According to r2SCAN, Tb3Co2Ge4 (C2/m) (remark: 4f moments left out) has a log-log slope of magnetic moment versus volume of 1.92 and a B of 97.8 GPa.